DFT results

[r2SCAN+rVV10 with HSE06 band edges] Mg(0001) in contact with MgSiN2(100) (β-NaFeO2 type): barrier height ΦBn = 2.85 eV
[r2SCAN+rVV10 with HSE06 band edges] ZrOS(110) [P213]/Sb2Se3(100) [Pnma] heterojunction: valence band offset ΔEv (positive if lower in Sb2Se3) = -0.94 eV, conduction band offset ΔEc (positive if lower in Sb2Se3) = 1.20 eV